Simulation summary

With HSE06, we obtain for a (100) thin film of YMnSiN (about 7 Å thick (on the ordered crystal's own axes)) a DOS within ~0.2 eV of EF of 0.208 states/eV per atom, a spin polarization near EF of -44.62 % and a maximum site-projected spin moment of 3.656 μB.